According to r²SCAN, undissociated screw dislocation with interstitial Na at its core, in SiC (F-43m) (Burgers vector 1/2⟨110⟩, line along ⟨110⟩, core structure: glide set, reconstructed with a double period, one defect per 12.3 Å of line) (remark: this method missed its lab check in Si) has an Eb to the dislocation (Eb > 0 attractive), EF − E_VBM = 0.28 eV of 3.84 eV and an Eb to the dislocation (Eb > 0 attractive), EF − E_VBM = 1.72 eV of 4.59 eV.